According to r²SCAN+rVV10 with HSE06 band edges, MgZnSe2 (space group Pna21) has a p-type Fermi-level pinning energy relative to the valence band maximum of -0.02 eV and an n-type pinning energy below the conduction band minimum of 0.08 eV. According to r²SCAN with HSE06 band edges, a hydrogen interstitial defect in Ti2SnO6 (space group P-31m) has a (1+/0) thermodynamic transition level above the valence band edge of 3.47 eV and a (1+/0) thermodynamic transition level below the conduction band edge of 0.01 eV. According to DFT (r2SCAN), the (001) surface of tetragonal LaC2 (space group I4/mmm) (ending in C over La) has a WF of 3.89 eV. According to r²SCAN+rVV10 with HSE06 band edges, O on Cl's site in Cs5Nb2S4Cl9 (space group Immm) (site 8l at 0 0.25 0.13, in the growth that favours it most) has a formation energy ΔEf with the Fermi level at the center of the bandgap of 1.45 eV. According to r²SCAN+rVV10 with HSE06 band edges, a magnesium atom occupying a lanthanum lattice site in La2S3 (space group Pnma) (Wyckoff position 4c at (0.26, 0.25, 0.96)) has a (1+/0) thermodynamic transition level above the valence band edge of 0.61 eV, a (1+/0) thermodynamic transition level below the conduction band edge of 1.12 eV, a (0/1−) thermodynamic transition level above the valence band edge of 0.76 eV and a (0/1−) thermodynamic transition level below the conduction band edge of 0.97 eV. At the r²SCAN with HSE06 band edges level, a boron atom occupying a tantalum lattice site in B-Ta2O5 (space group C2/c) (optimal growth conditions for forming the defect) shows a formation energy ΔEf with the Fermi level at the center of the bandgap of 2.35 eV. At the r²SCAN+U level, In2V2O7 (space group Cm) shows an E_form of -2.20 eV per atom. At the DD-RSH-CAM level, a selenium-on-tin antisite defect in Al4SnSe7 (space group Pc) (remark: further charges may be stable) shows a (2−/4−) thermodynamic transition level above the valence band edge of 2.87 eV and a (2−/4−) thermodynamic transition level below the conduction band edge of 0.78 eV. According to r²SCAN with HSE06 band edges, C on As's site in CuGa2AsSe2 (space group I-4m2) (in the growth that favours it most) has an energy of formation for net charge 0 with the electron chemical potential at the VBM of 2.07 eV and an energy of formation for net charge -1 with the electron chemical potential at the VBM of 2.12 eV. According to DFT (r2SCAN), a (001)-oriented surface of double perovskite BaLaMn2O6 (BaO termination above Mn) has a WF of 1.50 eV. At the r²SCAN+rVV10 level, a random alloy of Y3Zr3FeSb2 (space group P-62m) (remark: The cell didn't keep the structure that is given, since the atoms of one kind of site moved 0.24 Å together, so its values are those of a distorted form) shows an alloy formation energy relative to the end members of 67.5 meV per atom, a solid-solution interaction parameter W of 0.405 eV per shared site, a theoretical density of 6.45 g/cm³ and a relative volume deviation from Vegard's law of -0.5 %. According to r²SCAN+rVV10, a (103)-oriented surface of Sr4Bi2O (space group I4/mmm) (half a plane of Sr termination above Bi) has a bulk CBM minus lowest unoccupied surface-state energy of 0.59 eV and a scalar surface stress ½ Tr f (positive if tensile) of -0.2 N/m. At the r²SCAN+rVV10 with HSE06 band edges level, an indium-on-selenium antisite defect in Mg2In2Se5 (space group P-3m1) (2d position, fractional coordinates 1/3, 2/3, 0.4) (remark: further charges may be stable) shows a (1+/0) thermodynamic transition level above the valence band edge of 0.92 eV, a (1+/0) thermodynamic transition level below the conduction band edge of 0.53 eV, a (0/1−) thermodynamic transition level above the valence band edge of 1.00 eV and a (0/1−) thermodynamic transition level below the conduction band edge of 0.44 eV. According to DFT (r2SCAN), a (111)-oriented surface of BaPd2Si2 (space group Cmcm) (Si termination above Pd) has a scalar surface stress ½ Tr f (positive if tensile) of 0.2 N/m. According to r²SCAN with HSE06 band edges, O vacancy in GaVO4 (space group C2/m) (site 4i at 0.14 0 1.0, in the growth that favours it most) has a formation energy ΔEf with the Fermi level at the center of the bandgap of 0.21 eV. According to hybrid DFT (HSE06), Ge on Si's site next to Ti on Si's site in 4H-SiC (space group P63mc) has a μ_spin(q = 0) of 0 μ_B and a μ_spin(q = -1) of 1 μ_B. According to r²SCAN with HSE06 band edges, a sulfur-on-phosphorus antisite defect in CuGePS (space group R3m) has a (1+/0) thermodynamic transition level above the valence band edge of 0.50 eV and a (1+/0) thermodynamic transition level below the conduction band edge of 0.15 eV. At the r²SCAN+rVV10 with HSE06 band edges level, a nitrogen atom occupying a sulfur lattice site in ScInS3 (space group Cmc21) (Wyckoff position 4a at (0, 0.39, 0.68), chemical potentials most favourable to the defect) (remark: further charges may be stable) shows a formation energy ΔEf with the Fermi level at the center of the bandgap of 1.58 eV. At the RPA+ on r²SCAN's orbitals level, migration of the beryllium interstitial in GaSb (zinc-blende, q = +2) (remark: r2SCAN's barrier changed by +0.40 eV from the smaller supercell to the larger, so it may not be converged in the cell's size) shows a migration energy Em for 3D transport of 0.36 eV. According to DFT (r2SCAN), a self-trapped hole in YPtSb (space group F-43m) (remark: no self-trapped carrier was found) has an energy gain of the trapped state over the delocalized state of 0.00 eV. At the r²SCAN+rVV10 level, a (11-1)-oriented surface of K3DyAs2S8 (space group C2/c) (half a plane of K termination above K and S) shows a displacement of surface potassium atoms away from the middle of the slab of -0.21 Å. According to hybrid DFT (HSE06), a zirconium atom occupying an yttrium lattice site in YScO2Se (space group P21/m) (remark: further charges may be stable) has a (1+/0) thermodynamic transition level above the valence band edge of 2.81 eV and a (1+/0) thermodynamic transition level below the conduction band edge of 0.44 eV. At the r²SCAN with HSE06 band edges level, Zn on Sc's site in ZnSc2S4 (space group Fd-3m) (in the growth that favours it most) shows a formation energy ΔEf with the Fermi level at the center of the bandgap of 1.39 eV. According to r²SCAN+rVV10 with HSE06 band edges, a fluorine-on-oxygen antisite defect in L-SbOF has a (1+/0) thermodynamic transition level above the valence band edge of 2.77 eV, a (1+/0) thermodynamic transition level below the conduction band edge of 1.42 eV, a (0/1−) thermodynamic transition level above the valence band edge of 2.90 eV and a (0/1−) thermodynamic transition level below the conduction band edge of 1.28 eV. At the DFT (r2SCAN) level, a (001)-oriented surface of LiBa3Ru2O9 (space group Cmcm) (half a plane of Li termination above BaO3, from the bulk band edges) shows an electron affinity of 4.03 eV. At the DFT (r2SCAN) level, the (210) surface of Mg2Ir5AlB2 (space group P4/mbm) (ending in Mg over Mg and Ir3Al) shows a WF of 4.27 eV. According to DD-RSH-CAM, a fluorine atom occupying an oxygen lattice site in AgNO3 (space group R3c) (remark: further charges may be stable) has a (1+/1−) thermodynamic transition level above the valence band edge of 2.67 eV and a (1+/1−) thermodynamic transition level below the conduction band edge of 3.25 eV. At the r²SCAN+rVV10 level, SbP5 (space group Cm) shows a distance to the convex hull of 100 meV per atom, a cohesive energy of 3.32 eV per atom, a theoretical density of 3.29 g/cm³ and a ΔHf (incl. SOC) of 0.101 eV per atom. At the r²SCAN with HSE06 band edges level, a vanadium atom occupying a silver lattice site in Rb2Ag4S3 (space group C2/m) (Wyckoff position 4i (0.48, 0, 0.87)) (remark: further charges may be stable) shows a (3+/2+) thermodynamic transition level above the valence band edge of 0.01 eV and a (3+/2+) thermodynamic transition level below the conduction band edge of 0.93 eV. At the hybrid DFT (HSE06) level, Li on Cd's site in HgCdTeSe (space group R3m) shows a (0/1−) thermodynamic transition level above the valence band edge of 0.03 eV and a (0/1−) thermodynamic transition level below the conduction band edge of 0.38 eV. At the DFT (r2SCAN) level, a dilute Cu solute in YZnSn2 (space group P4/nmm) (remark: it replaces Zn) shows a dissolution energy at saturation of 0.01 eV and a volume change of -2.4 Å³ per solute atom. At the DFT (r2SCAN) level, Nb on Hf's site next to Sn on Hf's site in monoclinic HfO2 (space group P21/c) shows a binding energy Eb (Nb_Hf[1+] + Sn_Hf[0] ⇌ (Nb_Hf-Sn_Hf)[1+], > 0 is attractive) of 0.09 eV, a binding energy Eb (Nb_Hf[0] + Sn_Hf[0] ⇌ (Nb_Hf-Sn_Hf)[0], > 0 is attractive) of 0.10 eV, a binding energy Eb (Nb_Hf[0] + Sn_Hf[2−] ⇌ (Nb_Hf-Sn_Hf)[2−], > 0 is attractive) of 0.21 eV and a binding energy Eb (Nb_Hf[1−] + Sn_Hf[2−] ⇌ (Nb_Hf-Sn_Hf)[3−], > 0 is attractive) of -0.25 eV.